Simulation summary

r²SCAN, for the best-conducting or the mean polarisation run on hexagonal TbCuAl [P6̄2m] (remark: above a zero of ε1 at 1.27 eV that is too damped to count) finished: energy of the lowest plasmon for the best-conducting or the mean polarisation = 14.36 eV
r²SCAN, with independent particles run on cubic ScTaRu₂ [Fm3̄m] finished: film's extinction coefficient k at 365 nm = 2.96, film's refractive index n at 365 nm = 3.74
DFT-HSE06 run on tetragonal Li₂CdGeTe₄ [I4̄2m] finished: lattice thermal conductivity in its best direction at 300 K by the Boltzmann equation in HSE06 = 4.30 W/(m K)
DFT-r2SCAN run on Hf3ZrO [P-1] finished: bulk modulus = 140 GPa
DFT-HSE06 run on Sb3S4Cl [Cc] finished: formation energy = -0.36 eV per atom
DFT-r2SCAN run on monoclinic Sr₂Ag₃In(112̄) slab [Cm] finished: surface energy = 0.63 J/m²
HSEsol run on rhombohedral Ba₄PdO₆ [R3̄c] finished: theoretical least direct gap = 2.99 eV, theoretical band gap with spin-orbit coupling = 2.97 eV, density = 6.78 g/cm³, energy above competing phases = -12 meV/atom
DFT-r2SCAN run on HfZr3N4 [R-3m] finished: theoretical band gap = 0.00 eV
DFT-r2SCAN run on tetragonal ErRh₂CuB [P4/mmm] finished: formation energy = -0.66 eV per atom
Meep, on r²SCAN run on hexagonal Sc₂ZnN [P6₃/mmc] finished: wire-grid extinction ratio at 248 nm = 34.2 dB, wire-grid transmittance at 248 nm = 44 %
ensemble Monte Carlo (on r²SCAN's valleys corrected by HSE06) run on hexagonal KZnAs [P6₃/mmc], bands: hse06, direction: fastest, kelvin: 300, field: 100, length: 50 finished: mean velocity of electrons over their first 50 nm at 100 kV/cm = 4.66 10⁷ cm/s, electron mobility along the field by Monte Carlo = 1800 cm²/(V s)
DFT-r2SCAN run on tetragonal CaTb₂S₄ [I4̄2d] (remark: 4f moments left out) finished: net magnetic moment = 0.00 μB per atom
r²SCAN+rVV10 run on orthorhombic BaAg₄Te₃ [Cmcm] finished: volume = 28.5 Å³ per atom
r²SCAN+DMFT at 600 K with no U on the anions run on monoclinic Ti₃CN₂ [C2/m], double counting: following, bands: r2scan, kelvin: 600, wavelength: 5000 finished: paramagnet's gap in DMFT's optics = 0.0 eV, reflectance at 5000 nm by DMFT = 95 %, absorption coefficient at 5000 nm by DMFT = 54.4 per μm, weight of the conductivity under 0.5 eV by DMFT, as a share of the bands' = 95 %, solar absorptance of a flat surface by DMFT = 42.1 %, daylight transmittance of a metal's 10 nm film by DMFT = 62 %
DFT-r2SCAN run on SnSiTe3 [P21/c] finished: net magnetic moment = 0.00 μB per atom
r²SCAN, from the optical spectrum run on Ti2Mn3Ge [P63/mmc] finished: plasma energy of the free electrons = 2.24 eV
DFT-r2SCAN run on cubic Sr₂Ta₂O₇ [Fd3̄m] finished: bulk modulus = 168 GPa
r²SCAN+rVV10 run on FeAsTe [P21/c] finished: density = 8.07 g/cm³, energy above competing phases = -18 meV/atom, cohesive energy = 3.65 eV/atom [experiment: density = 7.98 g/cm³ (arsenopyrite type, 298 K, X-ray density)]
DFT-HSE06 run on triclinic GeSiTe₃ [P1̄] finished: theoretical band gap = 1.97 eV
DFT-r2SCAN run on RhBO3 [R-3c], (10-14) surface finished: ionization potential = 6.33 eV
DFT-r2SCAN run on Tm4B6O15 [C2/c] finished: electronic permittivity by r2SCAN = 3.43
DFT-r2SCAN run on Be2TeS [I-42d] finished: density = 4.06 g/cm³, energy above competing phases = 72 meV/atom, cohesive energy = 3.98 eV/atom
Boltzmann equation in r²SCAN+rVV10 run on orthorhombic MgCd₂Se₃ [Imm2] finished: share of the lattice thermal conductivity that is tunnelling between modes at 300 K by the Boltzmann equation in r2SCAN = 1.63 %, ratio of the best direction's lattice thermal conductivity to the worst's at 300 K by the Boltzmann equation in r2SCAN = 1.35, lattice thermal conductivity in its worst direction at 300 K by the Boltzmann equation in r2SCAN = 4.18 W/(m K), mean width of the phonons, as a share of their frequency, at 300 K by the Boltzmann equation in r2SCAN = 1.76 %, mean lattice thermal conductivity in r2SCAN with dispersion forces at 300 K = 4.94 W/(m K)
HSE06, on the structure from r²SCAN+rVV10, of the electrons alone, at long wavelengths run on ScSbTe3 [R3m] finished: birefringence in HSE06 = 0.706, refractive index in HSE06 = 4.044